Calculated properties

According to B3LYP-D4/C-PCM, the first transition state in the aqueous oxidation of the Si-Sb bond of Si(OH)3-SbH2 (a cluster model of antimony-doped silicon) by H2O2 (3 further explicit waters, etchant at 1 mol/L, multistep oxidation; at this point: Si-O forms and H transfer) has a Si-Sb distance (bond to the leaving group) of 2.617 Å, a magnitude of the imaginary frequency of 479 cm-1, a Si-O distance (forming bond) of 1.993 Å and an angle between the forming bond and the bond to the leaving group of 85 degrees. At the B3LYP-D4/C-PCM level, the second transition state in the aqueous oxidation of the Si-Sb bond of SiH2(OH)-SbH2 (a cluster model of antimony-doped silicon) by H2O2 with NH3 (3 further explicit waters, etchant at 1 mol/L, its parts already together, multistep oxidation; at this point: Si-Sb breaks) shows a Si-Sb distance (bond to the leaving group) of 3.711 Å and a magnitude of the imaginary frequency of 49 cm-1.